DFT results

formula, space group, case, functional, result
HfPtS4, P2/m, "+1.6% biaxial strain in the (001) plane, other dimensions held", PBE+D3(BJ), nearest-neighbor distance averaged over all atoms 2.451 Å; shortest S nearest-neighbour distance 2.428 Å; maximum first-shell S–neighbour separation r_max 2.552 Å
ordered RuGe₀.₁₂₅Si₀.₈₇₅, R3, on the lattice of Co8GeSi7, DFT (PBE), nearest-neighbor distance averaged over all atoms 2.308 Å; Ru-site bond length averaged over the 13 nearest neighbours 2.550 Å
Li₂GeWO₆, P4/m, on the lattice of Li2PbWO6, DFT (PBEsol), nearest-neighbor distance averaged over all atoms 2.079 Å; Ge-site bond length averaged over the 6 nearest neighbours 1.993 Å
Ta₂Ru₃Co₃, Pmmm, +4.5% shear strain between [010] and [100], DFT (PBE), nearest-neighbor distance averaged over all atoms 2.612 Å; shortest Co nearest-neighbour distance 2.612 Å; maximum first-shell Co–neighbour separation r_max 2.732 Å
CrMoN₂, R3̄m, on the lattice of TiMoN2, DFT (PBE), nearest-neighbor distance averaged over all atoms 2.116 Å; Cr-site bond length averaged over the 6 nearest neighbours 2.088 Å
CsRbMnH6, F-43m, on the lattice of CsKMnH6, DFT (PBEsol), nearest-neighbor distance averaged over all atoms 1.956 Å; Rb-site bond length averaged over the 12 nearest neighbours 3.051 Å
Hg2SSe, R-3m, on the lattice of Pb2SSe, DFT (PBEsol), nearest-neighbor distance averaged over all atoms 2.983 Å; Hg-site bond length averaged over the 6 nearest neighbours 3.001 Å
ordered Ge₀.₇₅Sn₀.₂₅, C2/m, +1.5% shear strain between [001] and [010], DFT (PBEsol), nearest-neighbor distance averaged over all atoms 2.507 Å; shortest Ge nearest-neighbour distance 2.440 Å; maximum first-shell Ge–neighbour separation r_max 2.623 Å
CaMgCd₂Cl₈, P2/m, +2.25% shear strain between [010] and [100], PBE+D3(BJ), nearest-neighbor distance averaged over all atoms 2.601 Å; shortest Cd nearest-neighbour distance 2.634 Å; maximum first-shell Cd–neighbour separation r_max 2.677 Å
MnP-type NiSi, Pnma, "-1.5% biaxial strain in the (001) plane, other dimensions held", DFT (r2SCAN), nearest-neighbor distance averaged over all atoms 2.247 Å; shortest Ni nearest-neighbour distance 2.247 Å; maximum first-shell Ni–neighbour separation r_max 2.665 Å
Ru₃CoAl₆, P3m1, "+1% uniaxial strain along [1-100], other dimensions held", DFT (PBEsol), nearest-neighbor distance averaged over all atoms 2.475 Å; shortest Ru nearest-neighbour distance 2.464 Å; maximum first-shell Ru–neighbour separation r_max 2.859 Å
AuInSn₂, P4mm, "+1.5% biaxial strain in the (001) plane, other dimensions held", DFT (PBEsol), nearest-neighbor distance averaged over all atoms 3.067 Å; shortest Au nearest-neighbour distance 2.980 Å; maximum first-shell Au–neighbour separation r_max 3.438 Å
ordered Sn₀.₂₅Ge₀.₇₅O₂, P3m1, on the lattice of SnSi3O8, DFT (PBE), nearest-neighbor distance averaged over all atoms 1.667 Å; Ge-site bond length averaged over the 4 nearest neighbours 1.661 Å
SrO₂, I4/mmm, on the lattice of SrN2, DFT (PBE), nearest-neighbor distance averaged over all atoms 1.793 Å; average distance from the O site to the atoms in its nearest-neighbour shell 1.486 Å
KCuH₃, Pm3̄m, on the lattice of KCrH3, DFT (PBEsol), nearest-neighbor distance averaged over all atoms 2.082 Å; Cu-site bond length averaged over the 6 nearest neighbours 1.923 Å
ordered In₀.₄Ga₀.₆As, R3m, "+3% biaxial strain in the (0001) plane, other dimensions held", DFT (PBEsol), nearest-neighbor distance averaged over all atoms 2.524 Å; shortest In nearest-neighbour distance 2.628 Å; maximum first-shell In–neighbour separation r_max 2.662 Å